{"formula": "trigonal Hg2S2SeZn", "sg": "P3m1", "xc": "GGA-PBE", "ΔHf [eV atom⁻¹]": -0.36}
{"formula": "TiCu", "case": "(100) film, about 8 Å thick", "xc": "vdW-DF-cx", "work function Φ [eV]": 3.08}